Computed values

crystal  system  theory  mean distance to the closest neighbouring atom [Å]  geometric thickness (center to center of the outermost atoms) [Å]  lattice parameter a [Å]  average distance from the Te site to the atoms in its nearest-neighbour shell [Å]
BiSbTe3  sheet  GGA-PBEsol  3.033  7.422  4.282  3.093